Simulation summary

According to DFT (PBEsol), the Ge2STe(010) surface [Cm, monoclinic] (6.0 Å slab) has a theoretical energy gap of 0.79 eV.

At the r2SCAN meta-GGA level, ScLuGe2O7 [C2, monoclinic] shows a theoretical energy gap of 4.57 eV.